Computed values

DFT-PBEsol run on Cd4Se3Te (space group Amm2), neutral Se vacancy (site 2 of 2), 32-atom cell, from the pure elements finished: defect formation energy = 2.5 eV